Computed values

Within harmonic transition-state theory on rev-vdW-DF2, the reaction HCOOH* + Cl* → HCOO* + HCl* on Mo(110) precovered with 5.3 Cl per nm² (surface cell area 1.12 nm²) (remark: this method missed its lab check on clean surfaces' barriers; the layer rearranges into a higher form than its reference, and a lower one may exist; only an estimate, as no saddle converged) is found to have a log10 of the forward rate constant in s⁻¹ (200 °C, per site at unit coverages) of 4.5, a log10 of the forward rate constant in s⁻¹ (300 °C, per site at unit coverages) of 6.0 and a log10 of the forward rate constant in s⁻¹ (400 °C, per site at unit coverages) of 7.0.

the reaction MeCpH* → (MeCp)* + H* on Ru(0001) (MeCpH: 1-methylcyclopentadiene) was studied in harmonic transition-state theory on optB88-vdW//rev-vdW-DF2 (remark: the same calculation in rev-vdW-DF2 missed its lab check on barriers), where its log10 of the forward rate constant in s⁻¹ (200 °C) equals 11.1, its log10 of the forward rate constant in s⁻¹ (300 °C) equals 11.5, its log10 of the forward rate constant in s⁻¹ (400 °C) equals 11.8, its log10 of the backward rate constant in s⁻¹ (300 °C, per site at unit coverages) equals 4.6 and its log10 of the reaction probability per collision from the gas (300 °C) equals 0.0.